Calculated properties

Within vdW-DF2, trigonal InGaAlN3(11-20) in P3m1 (d_slab = 8.1 Å) is found to have an ionization energy of 5.51 eV. Within PBE, rhombohedral MgZnO2(11-20) in R3m (d_slab = 6.5 Å) is found to have an electron affinity of 3.56 eV. Within PBEsol, monoclinic Li3Al2GaO6(010) in C2/m (d_slab = 12.8 Å) is found to have an ionization energy of 6.02 eV. A two-dimensional crystal of carbon was studied in LDA, where its work function equals 4.49 eV. tetragonal Cd4HgTe5(100) in I-4 (d_slab = 20.5 Å) was studied in RPBE (remark: doubtful: it includes the strain energy of another functional's geometry), where its surface energy equals 0.38 J/m2. Within MACE-MPA-0 (machine-learned potential), monoclinic Pd3Pt2NiSiGe2 in Pm is found to have an energy of formation of -0.53 eV/atom. As measured, bulk MoGe2 (phase not stated) has a band gap of 0 eV (metallic, no gap). The (101) surface of β-MoGe2 in I4/mmm (15.5 Å film) was studied in r2SCAN, where its calculated band gap equals 0.00 eV. TiW2VO8 in Cm was studied in HSE06, where its calculated band gap equals 0.00 eV. Al substituting for Si (site 2 of 3) in WSiC2 in P3m1 (1 in 12) was studied in PET-MAD-S 1.6 (machine-learned potential), where its substitution energy equals 0.29 eV. A sheet of Ga2TeSe in P63mc (2 layers) was studied in LDA, where its cleavage energy equals 0.16 J/m2. Within PBE, the point defect V(La)[0] in rhombohedral LaAlH6 in R-3m (relative to the pure elements, supercell of 64 atoms) (remark: doubtful: it includes the strain energy of another functional's geometry) is found to have a defect formation energy of 9.94 eV. trigonal GeSiCSn in P3m1 was studied in PBE, where its density of states within about 0.2 eV of the Fermi level equals 0.064 states/eV per atom.